{"compound": "Co1 Cu2 In6 Ni6", "space_group": "R-3", "method": "PBEsol+DMFT", "computed band gap [eV]": 0.00}
{"compound": "orthorhombic MnAl6", "system": "Pt on the Mn site, 1 out of 6", "method": "HSE06", "DOS within ~0.4 eV of EF [states/eV per atom]": 0.223}
{"compound": "Ge1 N3 Sr3", "space_group": "R-3", "system": "Sn on the Ge site, 1 out of 6", "method": "PBEsol", "substitutional energy [eV]": 0.83}
{"compound": "La5 O1 Sn3", "space_group": "P63/mcm", "system": "Bi on the Sn site, 1 out of 12", "method": "HSE06", "DOS within ~0.4 eV of EF [states/eV per atom]": 0.431}
{"compound": "Cd4 S3 Se1", "space_group": "Cm", "method": "PBE0", "median energy of optical transitions [eV]": 7.287}
{"compound": "PdAu2Ag5", "space_group": "Pbam", "system": "Ni substituting for Ag (site 1 of 3), 5% Ni", "method": "r²SCAN", "a-axis lattice constant [Å]": 5.753, "lattice parameter b [Å]": 11.47, "unit-cell edge length c [Å]": 4.066, "average bond length at the dopant site (12 nearest neighbors) [Å]": 2.824, "volumetric strain based on volume per atom [%]": -1.238}
{"compound": "Co1 Mg1 Zr1", "space_group": "Cmcm", "system": "neutral Zr-site vacancy, 36 atoms per supercell", "method": "HSE12s", "remark": "doubtful", "net magnetic moment of the simulation cell (spin only) [μB]": 12.43}
{"compound": "L12 TaRh3", "space_group": "Pm-3m", "system": "Mo substituting for Ta, 1 in 8", "method": "BEEF-vdW", "remark": "doubtful: it includes the strain energy of another functional's geometry", "substitutional energy [eV]": 1.56}
{"compound": "Mo2CoB2", "space_group": "Immm", "system": "(100) surface, 6.3 Å film", "method": "HSE06", "DOS within ~0.2 eV of EF [states/eV per atom]": 0.360}
{"compound": "C1 Ge1 Si2(100) slab", "space_group": "C2", "system": "17.2 Å thick film", "method": "PBEsol", "computed lowest direct band-gap energy E_dir [eV]": 0.354}
{"compound": "As1 Cr2 P1 S8", "space_group": "Cm", "method": "r2SCAN+rVV10", "harmonic mean of the directional hole effective masses [m₀]": 1.145, "VRH shear modulus G [GPa]": 21.06, "aggregate Young's modulus Y (VRH) [GPa]": 51.92, "largest on-site spin moment [μB]": 2.833, "mixing energy relative to CrPS4 and CrAsS4 in the C2/m structure [meV/atom]": 2.606, "VRH Poisson's ratio": 0.233}
{"compound": "Al5 Co1", "space_group": "I4/mcm", "system": "neutral Al-site vacancy (9-fold site), 24 atoms per supercell", "method": "r²SCAN", "DOS within ~0.4 eV of EF [states/eV per atom]": 0.331}
{"compound": "Ca1 Mg1 Sb2", "space_group": "Pmmn", "method": "PBEsol", "VRH shear modulus G [GPa]": 26.61, "aggregate Young's modulus Y (VRH) [GPa]": 65.50, "stiffness matrix element C11 [GPa]": 89.27, "stiffness matrix element C12 [GPa]": 38.80, "stiffness matrix element C13 [GPa]": 15.83, "stiffness matrix element C33 [GPa]": 60.27}
{"compound": "Mo1 S10 Ta2 W2", "space_group": "Cm", "system": "sheet, number of layers: 2", "method": "r2SCAN+D3(BJ)", "cleaving energy [J/m²]": 0.49}
{"compound": "As8 B2 Ga3 In3", "space_group": "Pm", "system": "Zn on the In site (site 1 of 3), 1 out of 6", "method": "r²SCAN", "computed energy gap between occupied and unoccupied states [eV]": 0.000}
{"compound": "Ag1 Au2 Bi2 Fr1 K2", "space_group": "C2/m", "method": "HSE06", "calculated density [g cm⁻³]": 7.254, "mean NN distance [Å]": 3.151, "a-axis lattice constant [Å]": 11.05, "lattice parameter b [Å]": 6.599, "unit-cell edge length c [Å]": 8.430, "lattice angle β of the conventional cell [degrees]": 114.6}
{"compound": "SrSnO3 (strontium tin oxide)", "space_group": "P21/m", "system": "neutral O-site vacancy (site 1 of 3), 30-atom supercell, elemental reference states", "method": "r²SCAN", "formation energy [eV]": 2.79}
{"compound": "As4 Si1 Sn1 Zn2(100) slab", "space_group": "I-42m", "system": "5.7 Å thick film", "method": "r²SCAN", "ionization potential [eV]": 5.43}
{"compound": "Sr3Bi2 (tristrontium dibismuthide)", "space_group": "R-3", "system": "Te on the Bi site, 8.33% Te-doped", "method": "r2SCAN+D3(BJ)-ATM", "net magnetic moment of the simulation cell (spin only) [μB]": 0.999, "largest on-site spin moment [μB]": 0.047}
{"compound": "La4N2SSe2", "space_group": "C2/m", "system": "(010) surface, 8.0 Å film", "method": "PBEsol", "electron affinity (EA) [eV]": 2.54}
{"compound": "F1 La2 N1 Se1", "space_group": "C2/m", "method": "PET-MAD-S 1.6 (machine-learned potential)", "lowest optical phonon frequency at Γ (imaginary shown as negative) [cm⁻¹]": 61.32}
{"compound": "B4 Co4 Mg1 Sc1", "space_group": "P4/mmm", "system": "Ag on the Mg site, 1 out of 4", "method": "r2SCAN+rVV10", "substitutional energy [eV]": 1.39}
{"compound": "La4RuGa2", "space_group": "P1", "system": "neutral Ru-on-La antisite (site 4 of 8), 28-atom cell", "method": "PBEsol", "remark": "doubtful: a reported test of magnetic order or of stability may not show what is said of it", "maximum host-atom displacement [Å]": 1.882}
{"compound": "Mg3 Sn1 Zn2", "space_group": "P4/mmm", "method": "PBEsol+D3(BJ)", "computed band gap [eV]": 0.00}